DFT-PBE run on Co₂Cu (P-3m1) finished: net moment = 1.05 μB/atom
DFT-PBE run on BaSrHf₂O₆ (P4/mmm), +1% isotropic strain within the (001) plane finished: mean in-plane stress, positive in tension = 3.503 GPa